r2SCAN gives ScAsTe (space group Pnma) a ρ of 6.09 g/cc, an E_hull (compound itself excluded from the hull) of 53 meV/atom and a cohesive energy of 4.16 eV per atom.

r2SCAN gives murdochite-type Ni6MnO8 (space group Fm-3m) a ρ of 6.24 g/cc, an E_hull (compound itself excluded from the hull) of 7 meV/atom and a cohesive energy of 4.94 eV per atom.

optB86b-vdW gives CaPb2O2Br2 (space group C2/m) a ρ of 6.37 g/cc and an E_hull (compound itself excluded from the hull) of 2 meV/atom.

r2SCAN+rVV10 gives In3Te4 (space group P-3m1) a ρ of 5.72 g/cc, an E_hull (compound itself excluded from the hull) of 80 meV/atom, a cohesive energy of 2.91 eV per atom and a N(E_F) of 0.56 per eV per atom.

r2SCAN gives TaW7 (space group P4/mmm) a ρ of 18.90 g/cc, an E_hull (compound itself excluded from the hull) of 2 meV/atom, a cohesive energy of 8.02 eV per atom and a N(E_F) of 0.31 per eV per atom.

r2SCAN+rVV10 predicts that rubidium tetraperoxoniobate (Rb3Nb(O2)4) (space group I-42m) has a ρ of 4.07 g/cc, an E_hull (compound itself excluded from the hull) of 73 meV/atom and a cohesive energy of 4.25 eV per atom.

r2SCAN+rVV10 gives Pd2Au3In3 (space group P4/mmm) a ρ of 13.46 g/cc, an E_hull (compound itself excluded from the hull) of 46 meV/atom, a cohesive energy of 3.87 eV per atom and a N(E_F) of 0.29 per eV per atom.

r2SCAN predicts that Ti3Ta (space group Fm-3m) has a ρ of 7.73 g/cc, an E_hull (compound itself excluded from the hull) of 106 meV/atom, a cohesive energy of 5.37 eV per atom and a N(E_F) of 1.39 per eV per atom.

r2SCAN+rVV10 predicts that AgIn5Se8 (space group P-42m) has a ρ of 5.50 g/cc, an E_hull (compound itself excluded from the hull) of 5 meV/atom and a cohesive energy of 3.33 eV per atom.

r2SCAN predicts that Gd3Ga (space group Pm-3m) has a ρ of 8.35 g/cc, an E_hull (compound itself excluded from the hull) of 64 meV/atom, a cohesive energy of 4.03 eV per atom and a N(E_F) of 0.64 per eV per atom.

r2SCAN+rVV10 gives Sc8C5 (space group C2/m) a ρ of 3.32 g/cc, an E_hull (compound itself excluded from the hull) of 68 meV/atom, a cohesive energy of 6.12 eV per atom and a N(E_F) of 0.35 per eV per atom.

r2SCAN+rVV10 predicts that Cs2AsP2 (space group Fmmm) has a ρ of 3.69 g/cc, an E_hull (compound itself excluded from the hull) of 13 meV/atom and a cohesive energy of 2.94 eV per atom.

r2SCAN+rVV10 gives ScIrSb (space group F-43m) a ρ of 9.58 g/cc, an E_hull (compound itself excluded from the hull) of -68 meV/atom, a cohesive energy of 5.82 eV per atom and a N(E_F) of 0.81 per eV per atom.

r2SCAN+rVV10 gives NbW2O8 (space group P2_1/m) a ρ of 6.00 g/cc, an E_hull (compound itself excluded from the hull) of 108 meV/atom, a cohesive energy of 6.62 eV per atom and a N(E_F) of 0.15 per eV per atom.

r2SCAN gives 6H-Ba4Ta2O9 (space group P6_3/m) a ρ of 6.59 g/cc and a cohesive energy of 6.54 eV per atom.

r2SCAN predicts that PtSnBi (space group P2/m) has a ρ of 11.48 g/cc, an E_hull (compound itself excluded from the hull) of 73 meV/atom, a cohesive energy of 4.07 eV per atom and a N(E_F) of 0.48 per eV per atom.

r2SCAN predicts that Zr4CoCu (space group I422) has a ρ of 7.24 g/cc, an E_hull (compound itself excluded from the hull) of 49 meV/atom, a cohesive energy of 5.35 eV per atom and a N(E_F) of 0.97 per eV per atom.

r2SCAN+rVV10 predicts that Sc5AsSe5 (space group C2/m) has a ρ of 4.84 g/cc, an E_hull (compound itself excluded from the hull) of -2 meV/atom, a cohesive energy of 5.34 eV per atom and a N(E_F) of 0.33 per eV per atom.

r2SCAN predicts that Zn7TiTa8O28 (space group P1) has a ρ of 7.21 g/cc, an E_hull (compound itself excluded from the hull) of 51 meV/atom and a cohesive energy of 6.21 eV per atom.

r2SCAN predicts that NbPd6In (space group P4/mmm) has a ρ of 11.26 g/cc, an E_hull (compound itself excluded from the hull) of -11 meV/atom, a cohesive energy of 4.68 eV per atom and a N(E_F) of 0.16 per eV per atom.

r2SCAN gives Rb24Pb7SbF48 (space group P1) a ρ of 4.64 g/cc, an E_hull (compound itself excluded from the hull) of 55 meV/atom and a cohesive energy of 3.73 eV per atom.

r2SCAN predicts that Ba2Mg15Al2 (space group R-3m) has a ρ of 2.37 g/cc, an E_hull (compound itself excluded from the hull) of 27 meV/atom, a cohesive energy of 2.01 eV per atom and a N(E_F) of 0.32 per eV per atom.

r2SCAN predicts that tantalum mononitride (TaN) (space group P6_3/mmc) has a ρ of 15.11 g/cc, an E_hull (compound itself excluded from the hull) of 374 meV/atom, a cohesive energy of 7.36 eV per atom and a N(E_F) of 0.47 per eV per atom. In experiments on TaN (hexagonal, P-62m), the density is 14.1 g/cm³ (directly measured, not X-ray density) and the cohesive energy is 7.8 eV per atom (atomization enthalpy at 298 K, thermochemical cycle).

r2SCAN gives Ag2AlBS4 (space group I-4) a ρ of 4.25 g/cc, an E_hull (compound itself excluded from the hull) of 28 meV/atom and a cohesive energy of 4.03 eV per atom.

r2SCAN+rVV10 predicts that Li4Zr3O8 (space group C2/m) has a ρ of 4.31 g/cc, an E_hull (compound itself excluded from the hull) of 150 meV/atom and a cohesive energy of 6.15 eV per atom.

r2SCAN gives Zr2AuIn (space group P4/mmm) a ρ of 9.91 g/cc, an E_hull (compound itself excluded from the hull) of 23 meV/atom, a cohesive energy of 4.79 eV per atom and a N(E_F) of 0.73 per eV per atom.

r2SCAN predicts that LiAg16Cu7P8S32 (space group I-4) has a ρ of 4.47 g/cc, an E_hull (compound itself excluded from the hull) of 8 meV/atom and a cohesive energy of 3.39 eV per atom.

r2SCAN predicts that Ta4Ni2N (space group Fd-3m) has a ρ of 14.79 g/cc, an E_hull (compound itself excluded from the hull) of -72 meV/atom, a cohesive energy of 7.24 eV per atom and a N(E_F) of 0.62 per eV per atom.

r2SCAN+U+rVV10 gives Rb2NaMoCl6 (space group Fm-3m) a ρ of 3.11 g/cc and an E_hull (compound itself excluded from the hull) of -18 meV/atom.

r2SCAN predicts that diarsenic pentoxide (As2O5) (space group C2/c) (spin polarisation off) has a ρ of 4.79 g/cc and a cohesive energy of 3.98 eV per atom. Measurements on As2O5 (P212121) find a cohesive energy of 4.0329 eV per atom (0 K). Measurements on As2O5 (phase not stated) find a density of 4.32 g/cm³ (described as amorphous powder).

r2SCAN predicts that CaRuO4 (space group P-1) has a ρ of 4.45 g/cc, an E_hull (compound itself excluded from the hull) of 14 meV/atom and a cohesive energy of 5.10 eV per atom.

r2SCAN gives CaRh3Ge2 (space group P6/mmm) a ρ of 8.03 g/cc, an E_hull (compound itself excluded from the hull) of 11 meV/atom, a cohesive energy of 5.12 eV per atom and a N(E_F) of 0.36 per eV per atom.